| Compound | Space group | System | Functional | Remark | Result |
|---|---|---|---|---|---|
| TaC (tantalum monocarbide) | Fm$\bar{3}$m | aluminum substituting for carbon (Al$_\text{C}$), rich conditions defined by equilibrium with the elemental solids or by vacancy formation energies falling to zero, other intermetallic or compound phases disregarded | PBEsol on r²SCAN geometries | not checked against measurements | solution energy of Al under Ta-rich conditions, relative to bulk Al 5.18 eV; solution energy of Al under C-rich conditions, relative to bulk Al 5.61 eV |
| CoSi2 | Fm-3m | Al on Co's site | optB86b-vdW on r²SCAN geometries | not checked against measurements | Al impurity formation energy, referenced to bulk Al and bulk Co 2.37 eV |